[AM05] In₅P₂AsSb₂ (Cm, No. 8), neutral V_Sb center (site 1 of 2), 30-atom cell, from the pure elements (remark: doubtful: it includes the strain energy of another functional's geometry): E_form = 1.69 eV
[SevenNet-l3i5+D3(BJ) (machine-learned potential)] alpha-Bi2SeO5 (Aem2), neutral O vacancy (site 1 of 6), 32-atom cell, from the pure elements: E_form = 2.35 eV
[GGA-PBE] ZnMg₅O₆ (C2/m, No. 12), neutral V_Mg center (site 2 of 3), 36-atom cell, from the pure elements: E_form = 7.49 eV
[GGA-PBEsol] rock salt hafnium nitride (Fm3̄m, No. 225), neutral Hᵢ center, 32-atom cell, Hf-rich: E_form = 1.39 eV
[PET-MAD-S 1.6 (machine-learned potential)] WGe2 (I4/mmm), neutral W vacancy, 48-atom cell, W-rich: E_form = 1.77 eV
[PBEsol+D3(BJ)] Al₂PAs (P3m1, No. 156), neutral V_As center (site 2 of 2), 32-atom cell, from the pure elements (remark: doubtful): E_form = 3.76 eV
[PET-OMat-S (machine-learned potential)] W₂GeSi₃ (Cmmm, No. 65), neutral Hᵢ center, 24-atom cell, from the pure elements: E_form = 1.25 eV
[PBE+D3(BJ)] tungsten disulfide (P6₃/mmc, No. 194), neutral V_W center, 24-atom cell, W-rich: E_form = 6.44 eV